Calculated properties

* ScB2, (11-20) film, ca. 8 Å thick, outermost scandium exchanged for magnesium: GGA-PBEsol (remark: doubtful) DOS within ~0.2 eV of E_F 0.388 states/eV per atom
* LuNi2B2C (space group I4/mmm), (100) surface, 5.1 Å film: MS2 DOS within ~0.2 eV of E_F 0.509 states/eV per atom